With r2SCAN on HSE06 geometries, we obtain for manganese replacing gallium adjacent to a gallium-site vacancy (Mn_Ga–V_Ga) in wurtzite gallium nitride [#186] (charge -2, spin 3/2, about Cs symmetry, nucleus: Ga with 4 N at 1.94 to 1.96 Å, 3.21 Å from the atom with the most spin, mean of 2 alike) (remark: may be spin-contaminated; the isotropic part lacks core polarization; in a test radical the isotropic part was over 25% off the all-electron value) an isotropic ⁶⁹Ga hyperfine coupling a of 7.90 MHz and an axial ⁶⁹Ga hyperfine coupling b (A∥ = a + 2b) of 0.56 MHz. With r2SCAN on HSE06 geometries, we obtain for bromine replacing oxygen (Br_O) in β-gallium(III) oxide (charge +2, spin 1/2, on the O site with 3 Ga at a mean 1.91 Å, about C1 symmetry, nucleus: Ga with 6 O at 1.92 to 2.16 Å, 2.16 Å from the atom with the most spin) (remark: this charge is never the stable one; the isotropic part lacks core polarization; in a test radical the isotropic part was over 25% off the all-electron value) an isotropic ⁶⁹Ga hyperfine coupling a of -45.8 MHz and an axial ⁶⁹Ga hyperfine coupling b (A∥ = a + 2b) of 1.58 MHz.